alpha-cristobalite SiO2 (101) surface carrying 4.9 × 10¹⁴ single silanols/cm², band of the bend of OH bonded to Si (mixed with the motion of the slab's own bonds; 2 modes per cell) at the reacting site after the step O-MoCl4* + BEt3 → O-MoEtCl3* + BEt2Cl (earlier: MoCl5 binds at O-H and loses Cl as HCl), cell covering 1.6 square nanometres by r²SCAN+rVV10 (remark: such values missed their lab check in r2SCAN+rVV10; the product may have lower forms; less sure, as it couples to atoms that were held) -> intensity-weighted centroid of the harmonic frequencies 849 1/cm